First-principles data

According to a mean-field microkinetic model on rev-vdW-DF2 (worse than guessing on published processes), thermal (plasma-free) ALD of Ru on Ru(0001), RuH₂(PF₃)₄ + (CH₃)₂NNH₂ chemistry (doses: 10 Pa for 2 s then 100 Pa for 10 s, with 5 s purges) (remark: this model missed its lab check; unlimited, CVD-like growth from an endless supply of gas, with solid C favoured) has a net Ru GPC at 200 °C of 0.19 atoms/nm².
At the a mean-field microkinetic model on r2SCAN+rVV10//rev-vdW-DF2 (worse than guessing on published processes) level, thermal ALD of RuSi on Ru/Si-terminated CsCl-type RuSi(110) from RuCp2, then SiH2I2 (doses: 10 Pa for 2 s then 100 Pa for 10 s, with 5 s purges) (remark: this model missed its lab check; growth from the precursor alone may be false; the model has no sink for the precursor's carbon, so any that stays limits growth; some by-products' volatility is assumed; no growth of RuSi, with solid C favoured; that may be false, as this functional puts deposition too far uphill) shows a net Ru GPC at 400 °C of 0.13 atoms/nm² and a net Si GPC at 400 °C of 0.19 atoms/nm².